| crystal | symmetry | case | functional | remark | highest Γ-point phonon frequency [cm-1] |
|---|---|---|---|---|---|
| Sr6SnO8 | Fm-3m, #225 | - | r2SCAN | without LO-TO splitting | 505 |
| PdCu4 | I4/m, #87 | uniaxial [001] strain of +1.5% | MACE-MPA-0 (machine-learned potential) | without LO-TO splitting | 206 |
| TaNi6Cd | P4/mmm, #123 | - | r2SCAN | without LO-TO splitting | 260 |
| InAl3Sb4 | P3m1, #156 | +3% (11-20) biaxial strain, out-of-plane dimension fixed | PBEsol | without LO-TO splitting | 297 |
| Ca3YLu2Ni6 | Cmmm | on the lattice of Ca3YLu2Rh6 | r2SCAN | without LO-TO splitting | 205 |
| In3GaSb4 | I-42m, #121 | - | r2SCAN | without LO-TO splitting | 203 |
| LaYRu2Si2 | P4mm, #99 | - | PET-OMat-S (machine-learned potential) | without LO-TO splitting | 340 |
| orthorhombic NiGe | - | - | HSE06 | without LO-TO splitting | 277 |
| Pb2SeTe | R3m, #160 | - | PBEsol | without LO-TO splitting | 155 |
| KHCl2 | I4/mcm, #140 | cell parameters taken from KHBr2 | r2SCAN+D3(BJ) | without LO-TO splitting | 851 |
| In4N2PAs | Pm, #6 | applied [010]–[001] shear of +2.25% | PET-OMAD-S (machine-learned potential) | without LO-TO splitting | 485 |
| CuAuCdGeS3Te | P1, #1 | at 4 GPa | PBEsol | without LO-TO splitting | 381 |